Computed values

With r2SCAN, we obtain for Ba2Pt8Ge (Amm2) an average Bader volume of Ba of 22.3 Å3, an average Bader volume of Pt of 20.0 Å3 and an average Bader volume of Ge of 13.9 Å3.